Simulation summary

## SrIrZnO5 (C2/c)
HSEsol results
N(E) within ~0.4 eV of EF: 0.010 states/eV per atom
largest single-site spin moment (m_max): 1.350 μB

## tetragonal pentamolybdenum trisilicide, antimony on the silicon site (Sb_Si) (next to 8 Mo and 2 Si), 1 of 18 replaced
DFT-LDA results
N(E) within ~0.4 eV of EF: 0.667 states/eV per atom